Computed values

| compound | symmetry | system | theory | result |
|---|---|---|---|---|
| platinous sulfide (PtS) | P42/mmc, No. 131 | +1.5% (100) biaxial strain, out-of-plane dimension fixed | PBEsol | wavenumber of the lowest-lying optical phonon at the Brillouin zone centre (negative if imaginary) 104.4 cm^-1 |
| Ta6CAsN4 | Pm, No. 6 | ε_[100] = +2%, uniaxial | MACE-MPA-0 (machine-learned potential) | strain energy per atom 1.632 meV/atom; uniaxial stress (+ tensile, − compressive) 2.020 GPa |